Simulation summary

[HSE03] RhNiP(10-10) [P-62m, #189], thickness t = 20.4 Å: theoretical bandgap = 0.00 eV
[r2SCAN+SOC] Pd4Au4Bi(1 1 0) [I4/mmm, #139], thickness t = 12.3 Å: theoretical bandgap = 0.00 eV
[LAK] Pb2MgCdSn2Se6 [C2, #5]: theoretical bandgap = 0.61 eV
[HISS] La2HfZrPt2 [Ibam], (001) surface, 9.3 Å film: theoretical bandgap = 0.00 eV
[DFT-r2SCAN] CaCu2Si(10-10) [R-3m, #166], thickness t = 7.1 Å: theoretical bandgap = 0.00 eV
[HISS+SOC] ScPtPdIn(1 1 0) [F-43m, #216], thickness t = 9.2 Å: theoretical bandgap = 0.00 eV
[DFT-PBEsol] Ni3CuSn3 [Cm], (010) surface, 10.1 Å film: theoretical bandgap = 0.00 eV
[DFT-HSE06] K2NiO2, (110) film, about 11 Å thick: theoretical bandgap = 3.71 eV
[DFT-PBEsol] KSrRhH6(1 1 0) [F-43m, #216], thickness t = 8.1 Å: theoretical bandgap = 2.82 eV
[r2SCAN+SOC] LaYIrGa [Amm2], (010) surface, 6.2 Å film: theoretical bandgap = 0.00 eV
[DFT-HSE06] Zn2Si2AsP3 [C2, #5]: theoretical bandgap = 1.95 eV
[HISS] LaFeSi3 [I4mm], (100) surface, 4.1 Å film: theoretical bandgap = 0.00 eV